regular As-As bond + S, near the Al2O3/In0.5Ga0.5As(001) interface, As-terminated (interface 1 (Al2O3 on the upper As-terminated In0.5Ga0.5As(001) face), 1.2 Å into the In0.5Ga0.5As) was studied in r2SCAN meta-GGA (remark: one site in one model; the passivant doesn't stay bonded at the defect; includes a wider rearrangement of the stack; not checked against measurements), where its passivation reaction energy (negative if exothermic) exchanging atoms with orthorhombic S8 (Fermi level at mid-gap of In0.5Ga0.5As) equals -0.68 eV and its passivation reaction energy (negative if exothermic) from H2S, releasing H2 (Fermi level at mid-gap of In0.5Ga0.5As) equals -0.40 eV.

an O vacancy with added S near the interface of amorphous HfO2 on amorphous In2O3 (5.4 Å into the amorphous HfO2 from interface 1) was studied in r2SCAN meta-GGA (remark: one site in one model; a nearby site is lower; a lower state of another sort isn't counted; a lower structure may be missing; the defect moves or rebonds away from this site; includes a wider rearrangement of the stack; an unsure charge correction; its depth differs with its charge; not checked against measurements), where its passivation reaction energy (negative if exothermic) exchanging atoms with orthorhombic S8 (Fermi level at mid-gap of amorphous In2O3) equals -3.14 eV and its passivation reaction energy (negative if exothermic) from H2S, releasing H2 (Fermi level at mid-gap of amorphous In2O3) equals -2.86 eV.